DFT results

PET-OMat-S (machine-learned potential) gives the (110) facet of hafnium monosulfide (HfS) (I41md, #109) (3.6 Å thick layer) a surface energy of 1.41 J/m2. r2SCAN predicts that N substituting for O (site 3 of 3) in WPO5 (C2/c) (1 in 20) has a lattice constant a of 7.104 Å, a lattice constant b of 7.817 Å, a lattice constant c of 7.265 Å, a mean distance from the doped site to its nearest neighbour of 1.588 Å and a change in volume per atom of -0.592 %. HSE12 gives the (11-20) facet of GdKTe2 (R-3m, #166) (8.9 Å thick layer) a net magnetic moment of 1.75 μB/atom. AM05 predicts that CuHfPd (I4mm, #107) has a density of states within about 0.2 eV of the Fermi level of 0.399 states/eV per atom and a mean Fermi velocity of 4.934 10⁵ m/s. r2SCAN gives aluminum replacing zirconium in dizirconium silicide (Zr2Si) (I4/mcm, #140) (1 in every 16 substituted) a substitution energy of 1.41 eV. HISS gives the (100) facet of Ga4Mg2Y (C2/c, #15) (8.1 Å thick layer) a work function of 3.89 eV. PBEsol+SOC gives Ni3Cu5 (Cmmm) (remark: doubtful: the average over energy may be far from the value at the Fermi level itself, and can even change the other way) a density of states within about 0.4 eV of the Fermi level of 1.072 states/eV per atom. HSE12 predicts that the (10-11) facet of Al3Co2 (R-3m, #166) (7.1 Å thick layer) (remark: doubtful: it includes the strain energy of another functional's geometry) has a surface energy of 1.33 J/m2. HISS gives Cs2SrMnBr6 (P-3m1) a computed band gap of 5.07 eV. r2SCAN predicts that a neutral tin-on-lithium antisite (site 1 of 2) in CoLi2S4Sn (Pc, #7) (simulation box of 32 atoms) has a computed gap between filled and empty levels of 0.194 eV. SOGGA predicts that the (10-10) facet of Sc3Si2Zn4 (P-62m, #189) (22.2 Å thick layer) has a work function of 3.35 eV. HSE06 gives a neutral Zr vacancy in Zr4FeGa (P4/mcc) (24-atom cell) a density of states within about 0.4 eV of the Fermi level of 0.812 states/eV per atom. vdW-DF-C09 gives an atomically thin sheet of F8HfSn2 an ionization energy of 6.53 eV. HSE06 predicts that Br6K4Mn (R-3c, #167) has a computed widest gap near the Fermi level of 4.460 eV, a computed gap between filled and empty levels of 4.460 eV and a largest spin moment on one atom of 4.681 μB. PET-OMat-S (machine-learned potential) gives B4Ni6PdPt (Amm2, #38) a formation energy of -0.19 eV/atom. PET-MAD-S 1.6 (machine-learned potential) predicts that the (11-20) facet of KLaSSe (R3m, #160) (8.6 Å thick layer) has a surface energy of 0.69 J/m2.